First-principles data

Formula	Case	Functional	Remark	Upper-limit log10 k (k in s⁻¹) at 300 °C with 100 Pa of N$_2$ as bath gas
gas-phase reaction RuO3 → RuO + O2	-	transition-state theory on ωB97M(2)//PBE0-D3(BJ) with Lindemann falloff	the same calculation in ωB97M-V missed its lab check on main-group rates; the saddle lies below the separated products; far from the other functionals; spin-orbit coupling is treated only roughly; the products need a change of spin	-33.1
the gas-phase reaction Ir(Me-amd)(CO)2 → Ir(Me-amd)(CO) + CO	Me-amd: N,N'-dimethylacetamidinate	a collision-limit estimate on ωB97M(2)//PBE0-D3(BJ) with Lindemann falloff	not checked against measurements	-7.4
gas-phase reaction CH3CH(CH3)NCH2 → CH3CHCH3 + CH2N	-	a collision-limit estimate on ωB97M-V//PBE0-D3(BJ) with Lindemann falloff	not checked against measurements	-7.8
the gas-phase reaction Ni(CH2CHCH2)Cp → Ni + cyclo[CH(CH2CHCH2)CHCHCHCH]	-	transition-state theory on PBE0-D3(BJ) with Lindemann falloff	the same calculation in ωB97M-V missed its lab check on main-group rates; the saddle lies below the separated products; a ground state's spin is unsure; the products need a change of spin	-11.8
gas-phase reaction PtCl2(CO)2 → PtCl(CO)2 + Cl	-	a collision-limit estimate on CCSD(T)//PBE0-D3(BJ) with Lindemann falloff	not checked against measurements	-11.6
gas-phase reaction MoHCp(CO)3 → MoH(CO)3 + Cp	-	a collision-limit estimate on ωB97M(2)//PBE0-D3(BJ) with Lindemann falloff	not checked against measurements; far from the other functionals	-27.8
gas-phase reaction AlH2(hfac) → AlH(hfac) + H	hfac: hexafluoroacetylacetonate	a collision-limit estimate on CCSD(T)//PBE0-D3(BJ) with Lindemann falloff	not checked against measurements	-8.0
gas-phase reaction WOCl2 → WCl2 + O	-	a collision-limit estimate on ωB97M-V//PBE0-D3(BJ) with Lindemann falloff	not checked against measurements; a ground state's spin is unsure	-51.0